Computed values

Compound	Symmetry	Theory	Highest magnetic moment on any atom [μB]	μ_0M_s [T]	Absolute spin polarisation at the Fermi level [%]	Energy of the lowest non-ferromagnetic order relative to the ferromagnetic state [meV per magnetic atom]
SnWTi₇O	C222₁, orthorhombic	r2SCAN	0.39	0.00	0.00	-4.6